When the band of the Si-O stretch of OH bonded to Si (mixed with the bend of OH bonded to Si; motion of the slab's own bonds; the higher in wavenumber of 2 such; one mode per cell) at the reacting site before the step O-H* + Ir(MeCp)(chd) → O-Ir(chd)* + MeCpH (chd = 1,3-cyclohexadiene) on α-cristobalite SiO2(101) slab bearing 4.9 single silanols (≡Si-OH) per square nanometer of surface (A_cell = 1.6 nm²) is calculated with PBEsol, the bond length averaged over the stretching bonds is 1.641 angstrom.